First-principles data

Within PET-OMat-S (machine-learned potential), HfSnPt2S8 (space group C2/m) is found to have a lowest optical phonon at the zone centre (negative if imaginary) of -53.74 cm⁻¹. Within SevenNet-0 (machine-learned potential), AcMnTeO₆ (space group P3̄1m, trigonal) (remark: not the ground state) is found to have a volume of 15.0 Å³ per atom.